B20 RuGe, point defect Be_Ru, 12.5% Be doping by LDA -> calculated ε(lowest unoccupied) − ε(highest occupied) 0.000 eV
SnMo2S6 (#156), point defect Te_S (site 5 of 6), sublattice concentration 1/24 by LDA -> calculated ε(lowest unoccupied) − ε(highest occupied) 0.000 eV
Ga7P3As3Sb (Cm), neutral P vacancy (site 3 of 3), 42-atom cell by LDA -> calculated ε(lowest unoccupied) − ε(highest occupied) 0.000 eV
alpha2-AlTi3, point defect Hg_Al, sublattice concentration 1/12 by LDA -> calculated ε(lowest unoccupied) − ε(highest occupied) 0.000 eV